According to PBEsol on r²SCAN geometries, Au substituted at the Ti position in non-crystalline Ti₃₈B₂₅N₃₇ (avg. over sites) (remark: not checked against measurements; a learned potential made the glass; some hops differ from the host atom's; sites were chosen for an easy hop of the host's atom) has an impurity–vacancy binding energy with a neighboring V_Ti (positive values mean attraction) of -0.03 eV.